DFT results

HfTa2Si2 (space group P4/mbm)
functional: DFT-r2SCAN
absorption cross section per particle volume (C_abs/V) for a small sphere immersed in water, 400 to 700 nm: 13 μm²/μm³
absorption cross section per particle volume (C_abs/V) for a small sphere immersed in water, 700 to 1350 nm: 4.2 μm²/μm³

Zr3Ni (space group Cmcm)
functional: DFT-r2SCAN
absorption cross section per particle volume (C_abs/V) for a small sphere immersed in water, 400 to 700 nm: 14 μm²/μm³
absorption cross section per particle volume (C_abs/V) for a small sphere immersed in water, 700 to 1350 nm: 3.7 μm²/μm³

SrEu2SbBr3 (space group P4/mmm)
functional: r²SCAN+rVV10
absorption cross section per particle volume (C_abs/V) for a small sphere immersed in water, 400 to 700 nm: 9.4 μm²/μm³
absorption cross section per particle volume (C_abs/V) for a small sphere immersed in water, 700 to 1350 nm: 2.5 μm²/μm³

Pd12CuZn3 (space group P4/mmm)
functional: DFT-r2SCAN
absorption cross section per particle volume (C_abs/V) for a small sphere immersed in water, 400 to 700 nm: 18 μm²/μm³
absorption cross section per particle volume (C_abs/V) for a small sphere immersed in water, 700 to 1350 nm: 4.1 μm²/μm³

BaP5 (space group P21/m)
functional: r²SCAN+rVV10
absorption cross section per particle volume (C_abs/V) for a small sphere immersed in water, 400 to 700 nm: 7.2 μm²/μm³
absorption cross section per particle volume (C_abs/V) for a small sphere immersed in water, 700 to 1350 nm: 3.3 μm²/μm³

La3Rh4Al7 (space group C2/m)
functional: DFT-r2SCAN
absorption cross section per particle volume (C_abs/V) for a small sphere immersed in water, 400 to 700 nm: 18 μm²/μm³
absorption cross section per particle volume (C_abs/V) for a small sphere immersed in water, 700 to 1350 nm: 4.4 μm²/μm³

Ag2HgGeTe4 (space group I-42m)
functional: r²SCAN+rVV10
absorption cross section per particle volume (C_abs/V) for a small sphere immersed in water, 400 to 700 nm: 9.1 μm²/μm³
absorption cross section per particle volume (C_abs/V) for a small sphere immersed in water, 700 to 1350 nm: 4.9 μm²/μm³

Mg4In2Bi (space group Cmcm)
functional: DFT-r2SCAN
absorption cross section per particle volume (C_abs/V) for a small sphere immersed in water, 400 to 700 nm: 9.5 μm²/μm³
absorption cross section per particle volume (C_abs/V) for a small sphere immersed in water, 700 to 1350 nm: 2.9 μm²/μm³

Ba4Mg3Al (space group P4/mmm)
functional: DFT-r2SCAN
absorption cross section per particle volume (C_abs/V) for a small sphere immersed in water, 400 to 700 nm: 29 μm²/μm³
absorption cross section per particle volume (C_abs/V) for a small sphere immersed in water, 700 to 1350 nm: 9.7 μm²/μm³

Y4Ni4Ga (space group C2/m)
functional: DFT-r2SCAN
absorption cross section per particle volume (C_abs/V) for a small sphere immersed in water, 400 to 700 nm: 18 μm²/μm³
absorption cross section per particle volume (C_abs/V) for a small sphere immersed in water, 700 to 1350 nm: 5.8 μm²/μm³

V6PdAs (space group Pm-3)
functional: DFT-r2SCAN
absorption cross section per particle volume (C_abs/V) for a small sphere immersed in water, 400 to 700 nm: 11 μm²/μm³
absorption cross section per particle volume (C_abs/V) for a small sphere immersed in water, 700 to 1350 nm: 2.4 μm²/μm³

Rh3Zn2In2 (space group C2/m)
functional: DFT-r2SCAN
absorption cross section per particle volume (C_abs/V) for a small sphere immersed in water, 400 to 700 nm: 21 μm²/μm³
absorption cross section per particle volume (C_abs/V) for a small sphere immersed in water, 700 to 1350 nm: 6.6 μm²/μm³

Y2Ni3PtGa4 (space group P-4m2)
functional: DFT-r2SCAN
absorption cross section per particle volume (C_abs/V) for a small sphere immersed in water, 400 to 700 nm: 22 μm²/μm³
absorption cross section per particle volume (C_abs/V) for a small sphere immersed in water, 700 to 1350 nm: 5.4 μm²/μm³

Sr2CuSbP (space group Cmc21)
functional: r²SCAN+rVV10
absorption cross section per particle volume (C_abs/V) for a small sphere immersed in water, 400 to 700 nm: 14 μm²/μm³
absorption cross section per particle volume (C_abs/V) for a small sphere immersed in water, 700 to 1350 nm: 8.4 μm²/μm³

Sr3IrGa (space group Pmmn)
functional: DFT-r2SCAN
absorption cross section per particle volume (C_abs/V) for a small sphere immersed in water, 400 to 700 nm: 25 μm²/μm³
absorption cross section per particle volume (C_abs/V) for a small sphere immersed in water, 700 to 1350 nm: 8.7 μm²/μm³

La2Rh3Ga2 (space group Cmcm)
functional: DFT-r2SCAN
absorption cross section per particle volume (C_abs/V) for a small sphere immersed in water, 400 to 700 nm: 13 μm²/μm³
absorption cross section per particle volume (C_abs/V) for a small sphere immersed in water, 700 to 1350 nm: 4.2 μm²/μm³